With DFT (PBE), we obtain for Cd2SeSO8 (C2/m) (2/2 superlattice) a density of 4.418 g/cm³, a mean distance to the nearest neighbour of 1.697 Å, a lattice constant a of 8.526 Å, a lattice constant b of 5.559 Å, a lattice constant c of 14.71 Å and a β of the conventional cell of 90.03 °.
With DFT (PBEsol), we obtain for LaYAl2O6 (R32) (1 + 1 superlattice) a density of 5.998 g/cm³, a mean distance to the nearest neighbour of 1.983 Å, a lattice constant a of 5.309 Å, a lattice constant c of 12.85 Å, a mean distance from La to its 12 nearest neighbours of 2.658 Å and a mean distance from Y to its 12 nearest neighbours of 2.651 Å.
With DFT (r2SCAN), we obtain for Ru4Zn2SnGe (P4/mmm) (2 + 2 superlattice) a density of 10.60 g/cm³, a mean distance to the nearest neighbour of 2.623 Å, a lattice constant a of 3.064 Å, a lattice constant c of 24.25 Å, a mean distance from Ge to its 8 nearest neighbours of 2.579 Å and a mean distance from Sn to its 8 nearest neighbours of 2.705 Å.
With DFT (PBEsol), we obtain for ZnFeCo2 (P4/mmm) a density of 8.938 g/cm³, a mean distance to the nearest neighbour of 2.435 Å, a lattice constant a of 3.925 Å, a lattice constant c of 2.884 Å and a mean distance from Zn to its 8 nearest neighbours of 2.435 Å.
With DFT (PBEsol), we obtain for InGaSb2 (P3m1) (4 + 4 superlattice) a density of 5.659 g/cm³, a mean distance to the nearest neighbour of 2.714 Å, a lattice constant a of 4.449 Å, a lattice constant c of 29.32 Å, a mean distance from Ga to its 4 nearest neighbours of 2.689 Å and a mean distance from In to its 4 nearest neighbours of 2.779 Å.
Calculations on NiRuSi4 (P4/mmm) (1/1 superlattice) with DFT (PBEsol) yield a density of 5.425 g/cm³, a mean distance to the nearest neighbour of 2.354 Å, a lattice constant a of 3.844 Å, a lattice constant c of 5.636 Å, a mean distance from Ni to its 8 nearest neighbours of 2.339 Å and a mean distance from Ru to its 8 nearest neighbours of 2.429 Å.
In experiments on TiSeTe (CdI2 type, P-3m1), the density is 5.79 g/cm³ (X-ray diffraction). Calculations on TiSeTe (P3m1) with DFT (PBEsol) yield a density of 6.044 g/cm³, a mean distance to the nearest neighbour of 2.600 Å, a lattice constant a of 3.573 Å, a lattice constant c of 6.324 Å and a mean distance from Ti to its 6 nearest neighbours of 2.642 Å.
With DFT (PBE), we obtain for Ru2IrNi (I4/mmm) a density of 14.13 g/cm³, a mean distance to the nearest neighbour of 2.625 Å, a lattice constant a of 3.712 Å, a lattice constant c of 7.727 Å and a mean distance from Ni to its 12 nearest neighbours of 2.661 Å.
Calculations on SnC (P6_3mc) with DFT (PBEsol) yield a density of 6.816 g/cm³, a mean distance to the nearest neighbour of 2.178 Å, a lattice constant a of 3.556 Å, a lattice constant c of 11.63 Å and a mean distance from Sn to its 4 nearest neighbours of 2.179 Å.
With DFT (PBE), we obtain for Cs2Ca2Br3Cl3 (P-6m2) (1 + 1 superlattice) a density of 3.041 g/cm³, a mean distance to the nearest neighbour of 3.025 Å, a lattice constant a of 7.835 Å, a lattice constant c of 7.107 Å, a mean distance from Br to its 2 nearest neighbours of 2.904 Å and a mean distance from Cl to its 2 nearest neighbours of 2.740 Å.
Calculations on Fe2CoNiB4 (Pmm2) (1 + 1 superlattice) with DFT (PBEsol) yield a density of 7.361 g/cm³, a mean distance to the nearest neighbour of 1.956 Å, a lattice constant a of 2.830 Å, a lattice constant b of 3.003 Å, a lattice constant c of 7.233 Å and a mean distance from Co to its 7 nearest neighbours of 2.091 Å.
Calculations on ordered Cd0.5Hg0.5S0.5Te0.25Se0.25 (Pm) (1/1 superlattice) with DFT (PBE) yield a density of 6.237 g/cm³, a mean distance to the nearest neighbour of 2.641 Å, a lattice constant a of 7.588 Å, a lattice constant b of 4.382 Å, a lattice constant c of 7.612 Å and a β of the conventional cell of 109.4 °.